{"formula": "the reaction TiCl2* + H* → TiCl* + HCl* on Si/Ti-terminated C54-TiSi2(131) (axes a < b < c)", "xc": "rev-vdW-DF2", "remark": "this method missed its lab check; freeing the products takes more than this barrier; the saddle is mainly another motion than the bond's breaking; a reactant or product has no intact minimum", "barrier height from the separately adsorbed reactants [eV]": 2.94}